We ran BEEF-vdW on rev-vdW-DF2 geometries on an ordered monolayer of the alkyne C12H5F17 (R-C≡CH → RCC* + ½ H2, R = 1H,1H,2H,2H-perfluorodecyl) on Ta(110) (clean surface) (coverage 3.26 molecules nm⁻², 1 per surface cell) (remark: this kind of calculation missed its lab check; such changes were mostly too negative) and found that its work function change upon coating is 0.63 eV.
When an ordered monolayer of the carboxylic acid C12H25NO2 (R-COOH → RCOO* + H*, R = 11-aminoundecyl, H* on a surface anion) on bare rutile SnO2(110) (4.66 molecules per nm², 2 per cell) is calculated with r2SCAN+rVV10 on rev-vdW-DF2 geometries (remark: this kind of calculation missed its lab check; sensitive to the slab's thickness; such changes were mostly too negative; not every molecule is bonded to the surface; protons moved, so the layer isn't quite the equation's product), the surface-dipole contribution to the work function change on coating (vacuum-level step, no band bending) is -3.32 eV.
When an ordered monolayer of the phosphonic acid C8H19O3P (R-PO(OH)2 → RPO3H* + ½ H2, R = octyl) on Ni(111) (clean surface) (coverage 3.85 molecules nm⁻², 1 per surface cell) is calculated with BEEF-vdW on rev-vdW-DF2 geometries (remark: this kind of calculation missed its lab check; such changes were mostly too negative), the work function change upon coating is -1.00 eV.
When an ordered monolayer of the sulfonic acid C18H38O3S (R-SO3H → RSO3* + ½ H2, R = octadecyl) on Rh(111) (clean surface) (coverage 4.02 molecules nm⁻², 1 per surface cell) is calculated with r2SCAN+rVV10 on rev-vdW-DF2 geometries (remark: this kind of calculation missed its lab check; such changes were mostly too negative), the work function change upon coating is -2.61 eV.
We ran r2SCAN+rVV10 on rev-vdW-DF2 geometries on an ordered monolayer of the sulfonic acid C18H38O3S (R-SO3H → RSO3* + ½ H2, R = octadecyl) on Ag(111) (clean surface) (coverage 3.47 molecules nm⁻², 1 per surface cell) (remark: this kind of calculation missed its lab check; such changes were mostly too negative) and found that its work function change upon coating is 0.78 eV.
When an ordered monolayer of the carboxylic acid C8H8O2 (R-COOH → RCOO* + ½ H2, R = benzyl) on Cu(100) (clean surface) (coverage 5.26 molecules nm⁻², 2 per surface cell) is calculated with optB88-vdW on rev-vdW-DF2 geometries (remark: this kind of calculation missed its lab check; such changes were mostly too negative; noisy by about 0.05 eV), the work function change upon coating is -0.58 eV.
When an ordered monolayer of the alcohol C10H5F17O (R-OH → RO* + ½ H2, R = 1H,1H,2H,2H-perfluorodecyl) on bare TiN(100) (3.2 molecules per nm², 2 per cell) is calculated with BEEF-vdW on rev-vdW-DF2 geometries (remark: this kind of calculation missed its lab check; such changes were mostly too negative), the work function change upon coating is 0.96 eV.
When an ordered monolayer of the thiol C12H26S (R-SH → RS* + H*, R = dodecyl, H* on a surface anion) on adsorbate-free RuO<sub>2</sub>(110) (coverage 2.55 molecules nm⁻², 1 per surface cell) is calculated with r2SCAN+rVV10 on rev-vdW-DF2 geometries (remark: this kind of calculation missed its lab check; r2SCAN+rVV10's magnetism here may be an artefact; such changes were mostly too negative; without spin, though the layer may be magnetic), the work function change upon coating is -0.78 eV.
We ran optB88-vdW on rev-vdW-DF2 geometries on an ordered monolayer of the carboxylic acid C5H10O2 (R-COOH → RCOO* + H*, R = butyl, H* on a surface anion) on bare β-Ga<sub>2</sub>O<sub>3</sub>(010) (coverage 4.37 molecules nm⁻², 3 per surface cell) (remark: this kind of calculation missed its lab check; such changes were mostly too negative) and found that its surface-dipole contribution to the work function change on coating (vacuum-level step, no band bending) is -1.66 eV.
We ran rev-vdW-DF2 on an ordered monolayer of the carboxylic acid C7H6O2 (R-COOH → RCOO* + H*, R = phenyl, H* on a surface anion) on bare rutile GeO2(110) (3.74 molecules per nm², 2 per cell) (remark: this kind of calculation missed its lab check; sensitive to the slab's thickness; such changes were mostly too negative) and found that its surface-dipole contribution to the work function change on coating (vacuum-level step, no band bending) is -2.81 eV.
When an ordered monolayer of the sulfonic acid C6H6O3S (R-SO3H → RSO3* + ½ H2, R = phenyl) on Au(111) (clean surface) (coverage 3.43 molecules nm⁻², 1 per surface cell) is calculated with rev-vdW-DF2 (remark: this kind of calculation missed its lab check; such changes were mostly too negative; without the herringbone reconstruction), the work function change upon coating is -1.46 eV.
When an ordered monolayer of the thiol C11H25NS (R-SH → RS* + ½ H2, R = 11-aminoundecyl) on adsorbate-free RuAl(110) (coverage 5.32 molecules nm⁻², 2 per surface cell) is calculated with optB88-vdW on rev-vdW-DF2 geometries (remark: this kind of calculation missed its lab check; r2SCAN+rVV10's magnetism here may be an artefact; such changes were mostly too negative; noisy by about 0.05 eV), the work function change upon coating is -0.70 eV.